Calculated properties

Heusler Ru$_{2}$TiGa, H at an interstitial site ($\mathrm{H_{i}}$) / r2SCAN meta-GGA / binding energy for single-H insertion: -0.10 eV / relaxation volume of one H interstitial: 3.3 Å^3 / ΔM$_{tot}$ of the cell on adding one H atom: 0.00 μ_B
MgSnN2 [Pna21], interstitial H / r2SCAN meta-GGA / binding energy for single-H insertion: -1.55 eV / relaxation volume of one H interstitial: 12.5 Å^3 / ΔM$_{tot}$ of the cell on adding one H atom: 0.00 μ_B
β-molybdenum monoboride, H at an interstitial site ($\mathrm{H_{i}}$) / r2SCAN meta-GGA / binding energy for single-H insertion: -1.29 eV / relaxation volume of one H interstitial: 2.7 Å^3 / ΔM$_{tot}$ of the cell on adding one H atom: 0.00 μ_B
Zr$_{3}$Ir$_{3}$SiP$_{2}$ [Pnma], H at an interstitial site ($\mathrm{H_{i}}$) / r2SCAN meta-GGA / binding energy for single-H insertion: -0.09 eV
Ni7Pt [Fm-3m], interstitial H / r2SCAN meta-GGA / binding energy for single-H insertion: -0.16 eV / relaxation volume of one H interstitial: 2.0 Å^3
W$_{31}$N$_{48}$ [P-31m], H at an interstitial site ($\mathrm{H_{i}}$) / r2SCAN meta-GGA / binding energy for single-H insertion: 2.24 eV / relaxation volume of one H interstitial: 0.0 Å^3
β-Y$_{5}$Mg$_{24}$, H at an interstitial site ($\mathrm{H_{i}}$) / r2SCAN meta-GGA (remark: in a cell of 29 atoms) / binding energy for single-H insertion: 0.55 eV / relaxation volume of one H interstitial: 1.3 Å^3
LiMo3B8 [C2/m], interstitial H / r2SCAN meta-GGA / binding energy for single-H insertion: -1.35 eV / relaxation volume of one H interstitial: 4.3 Å^3 / ΔM$_{tot}$ of the cell on adding one H atom: 0.00 μ_B
Ru$_{4}$ZnSi$_{3}$ [Im-3m], H at an interstitial site ($\mathrm{H_{i}}$) / r2SCAN meta-GGA (remark: in a cell of 8 atoms) / binding energy for single-H insertion: -1.06 eV / relaxation volume of one H interstitial: 4.9 Å^3
aluminum orthotantalate [P2/c], H at an interstitial site ($\mathrm{H_{i}}$) / r2SCAN meta-GGA / binding energy for single-H insertion: -1.52 eV / relaxation volume of one H interstitial: 3.6 Å^3 / ΔM$_{tot}$ of the cell on adding one H atom: 1 μ_B
CoNi$_{3}$ [P6$_{3}$/mmc], H at an interstitial site ($\mathrm{H_{i}}$) / r2SCAN meta-GGA / binding energy for single-H insertion: -0.19 eV / relaxation volume of one H interstitial: 2.2 Å^3 / ΔM$_{tot}$ of the cell on adding one H atom: -0.39 μ_B / net magnetic moment reduction caused by one added H atom: 0.39 μ_B
SrSn5As4 [P2/m], interstitial H / r2SCAN meta-GGA / binding energy for single-H insertion: -0.76 eV / relaxation volume of one H interstitial: 7.8 Å^3 / ΔM$_{tot}$ of the cell on adding one H atom: 0.00 μ_B
Mo$_{20}$FeSi$_{42}$ [Immm], H at an interstitial site ($\mathrm{H_{i}}$) / r2SCAN meta-GGA / binding energy for single-H insertion: -1.32 eV / relaxation volume of one H interstitial: 3.4 Å^3 / ΔM$_{tot}$ of the cell on adding one H atom: 0.07 μ_B
V$_{2}$Mn [P-3m1], H at an interstitial site ($\mathrm{H_{i}}$) / r2SCAN meta-GGA (remark: in a cell of 18 atoms) / binding energy for single-H insertion: 0.17 eV / relaxation volume of one H interstitial: 5.7 Å^3
Y$_{6}$Ni$_{16}$SnGe$_{6}$ [Fm-3m], H at an interstitial site ($\mathrm{H_{i}}$) / r2SCAN meta-GGA (remark: in a cell of 29 atoms) / binding energy for single-H insertion: 1.14 eV / relaxation volume of one H interstitial: -1.9 Å^3
W$_{4}$CoNiB$_{4}$ [Pmmm], H at an interstitial site ($\mathrm{H_{i}}$) / r2SCAN meta-GGA (remark: in a cell of 20 atoms) / binding energy for single-H insertion: -1.15 eV / relaxation volume of one H interstitial: 2.5 Å^3